Computed values

Within rVV10, an atomically thin sheet of LaBrI2 [Cmcm] (1-layer slab) is found to have a cleavage energy of 0.27 J/m².
Within r2SCAN+D3(BJ), an atomically thin sheet of NpSeO5 [P2_1/m] (2 layers thick) (remark: doubtful) is found to have a cleavage energy of 0.45 J/m².
An atomically thin sheet of TiP2O6F2 [P-3m1] (3 layers thick) was studied in r2SCAN+D3(BJ), where its cleavage energy equals 0.29 J/m².
Within rVV10, an atomically thin sheet of Hf3Zr2SSe9 [Cm] (1-layer slab) is found to have a cleavage energy of 0.39 J/m².
An atomically thin sheet of Ga2Te5 [Cmc2_1] (2 layers thick) was studied in SevenNet-l3i5+D3(BJ) (machine-learned potential), where its cleavage energy equals 0.36 J/m².
Within LDA, a sheet of CaZnAsCl [R-3m] (2 layers) is found to have a cleavage energy of 0.25 J/m².
An atomically thin sheet of BiSBr [P2_1/m] (1-layer slab) was studied in r2SCAN+D3(BJ), where its cleavage energy equals 0.22 J/m².
Within r2SCAN+D3(BJ), a sheet of Au2BrI [P42cm] (1 layer) is found to have a cleavage energy of 0.28 J/m².
Within rev-vdW-DF2, an atomically thin sheet of CdCl2-type MgCl2 (4 layers thick) is found to have a cleavage energy of 0.20 J/m².
An atomically thin sheet of HfTiV2Se8 [C2/m] (2 layers thick) was studied in r2SCAN+D3(BJ), where its cleavage energy equals 0.43 J/m².
Within rVV10, an atomically thin sheet of HfTe5 [Cm] (2 layers thick) is found to have a cleavage energy of 0.38 J/m².
Within r2SCAN+D3(BJ), a sheet of Zr2PS2 [R-3m] (1 layer) is found to have a cleavage energy of 0.40 J/m².